First-principles data

In5As3S3 [Cm] | G0W0 from r2SCAN | calculated minimum direct gap minus fundamental gap from G0W0, excluding exciton binding: 0.00 eV
ZrNbAl6 [P4/mmm], (001) surface | r2SCAN meta-GGA | surface energy: 2.03 J m⁻²
Be2TeSe [I-42d], (102) surface | r2SCAN meta-GGA | surface energy: 0.47 J m⁻²
TiS [Fm-3m] | r2SCAN meta-GGA | magnetization M: 0.00 μ_B/atom
PrVO4 [P21/c] | r2SCAN meta-GGA | density: 5.20 g cm⁻³ | decomposition energy (negative if stable): 22 meV/atom [experiment: PrVO4 (I41/amd): density 4820 kg/m³]
Ca4Bi2O9 [P-3c1] | derived from HSE06, and from the study of self-trapping (r2SCAN, with the carrier's self-interaction removed), with any spin-orbit correction | calculated energy gap, corrected for any spin-orbit coupling, minus the depth of the self-trapped electron state below the CBM: 1.91 eV
Li2BaSnSe4 [Ama2], (100) surface | r2SCAN+rVV10 | electron affinity χ from a semilocal functional: 2.39 eV | E_vac − E_VBM (semilocal DFT): 4.67 eV
Hg5Se4S [P3m1] | r2SCAN+rVV10 | E_f: -0.21 eV atom⁻¹
Ag8Se [I4/mmm] | HSE06 hybrid DFT | cell volume per atom: 18.1 Å³ per atom
HeW54 [P-4m2], non-spin-polarized | r2SCAN meta-GGA | cell volume per atom: 15.7 Å³ per atom
Ti2ZnO [Cmcm], (150) surface | r2SCAN meta-GGA | surface energy: 1.46 J m⁻²
Ga4SbAs3 [P-43m] | HSE06 with spin-orbit coupling | HSE06 band gap including spin-orbit coupling: 0.67 eV | split-off energy Δ0 at the valence-band maximum in HSE06: 0.498 eV | VBM spin splitting (HSE06): 0.000 meV | HSE06 spin splitting at the conduction band minimum: 0.000 meV | coefficient of the k-linear term in the conduction-band-edge spin splitting calculated with HSE06: 0.00 eV Å | relative weight of the Rashba component in the HSE06 conduction-band-edge spin texture: 0.00 % [experiment: GaAs0.75Sb0.25 (alloy, F-43m): band gap 1.08 eV (film, 300 K, photoemission)]
Ca7MgV8O16 [C2/m] | HSE06 hybrid DFT | E_f: -2.71 eV atom⁻¹
CaB2C6 [Amm2] | r2SCAN, averaged at 300 K, over all directions | average effective mass of holes: 0.18 mₑ
HfMoAl [Cmcm] | r2SCAN meta-GGA | E_f: -0.36 eV atom⁻¹
Sr2Si5N8 [Pmn21], interstitial Li | r2SCAN, against HSE06's band edges | donor depth below Ec: 0.73 eV | deepest defect energy level (above the VBM or below the CBM, whichever is closer): 0.73 eV